Compound & Case & Functional & Remark & Quadrupole coupling C_Q of ¹¹⁵In [MHz] \\
\hline
a-InGaZnO$_4$ (cooling rate 270 K/ps) & In atom (bonded to 5 O; to 6 O without the defect; 3.49 Å from the defect) at an O vacancy holding one H (charge +1; as H on metal; the missing O was bonded to 1 In and 3 Zn; nearest metals Zn at 1.9 Å, Zn at 2.3 Å, In at 2.6 Å, Zn at 2.9 Å and Ga at 3.2 Å) & LAK on r2SCAN geometries & such values missed their lab check, which had only other elements; a learned potential made the glass; includes a lasting rearrangement of the glass & 347 \\